Calculated properties

Ti(NH)Cl2 + H → Ti(NH)Cl + HCl reaction with all species adsorbed on N/Ti-terminated TiN(100) by harmonic transition-state theory on r²SCAN+rVV10//rev-vdW-DF2 (remark: the same calculation in rev-vdW-DF2 missed its lab check on barriers; the path may rise further; a much lower path may exist; only an estimate, as no saddle converged; a reactant or product has no intact minimum) -> lg(kf/s⁻¹) at 200 °C, site-normalised, unit coverages -17.9, lg(kf/s⁻¹) at 300 °C, site-normalised, unit coverages -12.8, lg(kf/s⁻¹) at 400 °C, site-normalised, unit coverages -9.1
the reaction Al(CH3)ClF* → Al(CH3)Cl* + F* on Al/Ir-terminated IrAl(110) by harmonic transition-state theory on RPBE//rev-vdW-DF2 -> log₁₀ of the forward rate constant kf (s⁻¹) at 200 °C 3.3, log₁₀ of the forward rate constant kf (s⁻¹) at 300 °C 5.2, log₁₀ of the forward rate constant kf (s⁻¹) at 400 °C 6.6, log10 of the reverse reaction rate per site in s⁻¹ at unit coverages and 300 °C 9.8, log10 of the reactive uptake coefficient per gas-surface collision at T = 300 °C -3.1
elementary step CH3Cl* + * → CH3* + Cl* on Al3Ti(110) with Al termination by harmonic transition-state theory on RPBE//rev-vdW-DF2 -> log₁₀ of the forward rate constant kf (s⁻¹) at 200 °C 3.5, log₁₀ of the forward rate constant kf (s⁻¹) at 300 °C 5.1, log₁₀ of the forward rate constant kf (s⁻¹) at 400 °C 6.2, log10 of the reverse reaction rate per site in s⁻¹ at unit coverages and 300 °C -7.0, log10 of the reactive uptake coefficient per gas-surface collision at T = 300 °C -10.1
IrH(CO)3* fragmentation step giving IrH(CO)2* + CO* on an Ir(111) slab by harmonic transition-state theory on optB88-vdW//rev-vdW-DF2 (remark: the same calculation in rev-vdW-DF2 missed its lab check on barriers) -> log₁₀ of the forward rate constant kf (s⁻¹) at 200 °C 12.8, log₁₀ of the forward rate constant kf (s⁻¹) at 300 °C 12.8, log₁₀ of the forward rate constant kf (s⁻¹) at 400 °C 12.8, log10 of the reverse reaction rate per site in s⁻¹ at unit coverages and 300 °C 8.0
the reaction cyclo[CH(CH(CH3)2)CH2CH2CH(CH3)CH2CH2]* → cyclo[C(CH(CH3)2)CH2CH2CH(CH3)CH2CH2]* + H* on Ru(10-11) by harmonic transition-state theory on rev-vdW-DF2 (remark: this method missed its lab check on barriers; a lower path, on which other bonds change too, may exist) -> log₁₀ of the forward rate constant kf (s⁻¹) at 200 °C 0.5, log₁₀ of the forward rate constant kf (s⁻¹) at 300 °C 2.6, log₁₀ of the forward rate constant kf (s⁻¹) at 400 °C 4.1, log10 of the reverse reaction rate per site in s⁻¹ at unit coverages and 300 °C 2.2, log10 of the reactive uptake coefficient per gas-surface collision at T = 300 °C -3.1
reaction Al(acac)(CH3)* → Al(CH3)* + acac* on Al-terminated θ-CuAl2(001), acac: acetylacetonate by harmonic transition-state theory on optB88-vdW//rev-vdW-DF2 (remark: the same calculation in rev-vdW-DF2 missed its lab check on barriers; the surface itself rearranges) -> log₁₀ of the forward rate constant kf (s⁻¹) at 200 °C 0.4, log₁₀ of the forward rate constant kf (s⁻¹) at 300 °C 2.7, log₁₀ of the forward rate constant kf (s⁻¹) at 400 °C 4.3, log10 of the reverse reaction rate per site in s⁻¹ at unit coverages and 300 °C 6.7
dissociation of CH3CH* into CH3C* and H* on the Si-terminated HfSi(210) surface (lattice parameters b < c < a) by harmonic transition-state theory on RPBE//rev-vdW-DF2 -> log₁₀ of the forward rate constant kf (s⁻¹) at 200 °C 2.6, log₁₀ of the forward rate constant kf (s⁻¹) at 300 °C 4.5, log₁₀ of the forward rate constant kf (s⁻¹) at 400 °C 5.8, log10 of the reverse reaction rate per site in s⁻¹ at unit coverages and 300 °C 7.2
MoO(OH)Cl2* → MoOCl2* + OH* on hex. MoSi2(10-11) (Si-term.) by harmonic transition-state theory on optB88-vdW//rev-vdW-DF2 (remark: the same calculation in rev-vdW-DF2 missed its lab check on barriers) -> log₁₀ of the forward rate constant kf (s⁻¹) at 200 °C 9.6, log₁₀ of the forward rate constant kf (s⁻¹) at 300 °C 10.1, log₁₀ of the forward rate constant kf (s⁻¹) at 400 °C 10.6, log10 of the reverse reaction rate per site in s⁻¹ at unit coverages and 300 °C 2.6
the reaction H2* → 2 H* on Mo(110) precovered with 2.7 CH2CHCH2 per nm², 1.12 nm² cell by harmonic transition-state theory on RPBE//rev-vdW-DF2 -> log₁₀ of the forward rate constant kf (s⁻¹) at 200 °C 13.0, log₁₀ of the forward rate constant kf (s⁻¹) at 300 °C 13.1, log₁₀ of the forward rate constant kf (s⁻¹) at 400 °C 13.1, log10 of the reverse reaction rate per site in s⁻¹ at unit coverages and 300 °C 5.0, log10 of the probability of reaction per impinging gas molecule at 300 °C, provided the layer does not block it -0.4
reaction RuCl₂(CO)₂* → RuCl₂(CO)* + CO* on Ru/Si-terminated CsCl-type RuSi(110) by harmonic transition-state theory on RPBE//rev-vdW-DF2 (remark: further bonds break past the saddle) -> log₁₀ of the forward rate constant kf (s⁻¹) at 200 °C 6.2, log₁₀ of the forward rate constant kf (s⁻¹) at 300 °C 7.4, log₁₀ of the forward rate constant kf (s⁻¹) at 400 °C 8.3, log10 of the reverse reaction rate per site in s⁻¹ at unit coverages and 300 °C 4.0
the reaction Ti(C2H4)F3* → TiF3* + C2H4* on Al-terminated γ-TiAl(110) by harmonic transition-state theory on r²SCAN+rVV10//rev-vdW-DF2 (remark: the same calculation in rev-vdW-DF2 missed its lab check on barriers; the slab's lower magnetic state isn't used) -> log₁₀ of the forward rate constant kf (s⁻¹) at 200 °C 3.2, log₁₀ of the forward rate constant kf (s⁻¹) at 300 °C 4.9, log₁₀ of the forward rate constant kf (s⁻¹) at 400 °C 6.1
surface reaction cyclo[CH2CH2CH2CH2CH2CH]* → cyclo[CH2CH2CH2CH2CHCH]* + H* over the Al-terminated (100) plane of RuAl by harmonic transition-state theory on RPBE//rev-vdW-DF2 -> log₁₀ of the forward rate constant kf (s⁻¹) at 200 °C 1.3, log₁₀ of the forward rate constant kf (s⁻¹) at 300 °C 3.4, log₁₀ of the forward rate constant kf (s⁻¹) at 400 °C 4.9, log10 of the reverse reaction rate per site in s⁻¹ at unit coverages and 300 °C 8.2
Ta(HBr)(NH2)Br* → Ta(NH2)Br* + HBr* on the N-terminated ε-TaN(10-11) surface by harmonic transition-state theory on RPBE//rev-vdW-DF2 -> log₁₀ of the forward rate constant kf (s⁻¹) at 200 °C 12.8, log₁₀ of the forward rate constant kf (s⁻¹) at 300 °C 12.7, log₁₀ of the forward rate constant kf (s⁻¹) at 400 °C 12.7, log10 of the reverse reaction rate per site in s⁻¹ at unit coverages and 300 °C 8.9
the reaction CH3NCH* → CH2NCH* + H* on Si-terminated NiSi2(111) by harmonic transition-state theory on RPBE//rev-vdW-DF2 -> log₁₀ of the forward rate constant kf (s⁻¹) at 200 °C 1.0, log₁₀ of the forward rate constant kf (s⁻¹) at 300 °C 3.0, log₁₀ of the forward rate constant kf (s⁻¹) at 400 °C 4.3
reaction of adsorbed H2O with adsorbed Cl to form adsorbed HCl and adsorbed OH on the Si-terminated (10-12) facet of TaSi2 by harmonic transition-state theory on optB88-vdW//rev-vdW-DF2 (remark: the same calculation in rev-vdW-DF2 missed its lab check on barriers) -> lg(kf/s⁻¹) at 200 °C, site-normalised, unit coverages 8.3, lg(kf/s⁻¹) at 300 °C, site-normalised, unit coverages 9.0, lg(kf/s⁻¹) at 400 °C, site-normalised, unit coverages 9.4, log10 of the reverse reaction rate per site in s⁻¹ at unit coverages and 300 °C 10.8
the reaction HCHO* → CH2* + O* on Rh(111) by harmonic transition-state theory on RPBE//rev-vdW-DF2 -> log₁₀ of the forward rate constant kf (s⁻¹) at 200 °C 1.8, log₁₀ of the forward rate constant kf (s⁻¹) at 300 °C 3.9, log₁₀ of the forward rate constant kf (s⁻¹) at 400 °C 5.3, log10 of the reverse reaction rate per site in s⁻¹ at unit coverages and 300 °C 0.9, log10 of the reactive uptake coefficient per gas-surface collision at T = 300 °C -11.0